First-principles data

Nb_Sc in Mg1 Sc2 Si2 (P4/mbm) (1 out of 12) was studied in DFT-HSE06, where its substitution energy E_sub equals 0.93 eV.